Task: estimate the PBE result for TaPb2ScS6 in No. 225.
Answer: volume 23.6 Å^3/atom

Q: What does MACE-MPA-0 (machine-learned potential) give for Mg2STe in P4/mmm (at 4 GPa)?
A: The volume is 21.1 Å^3/atom.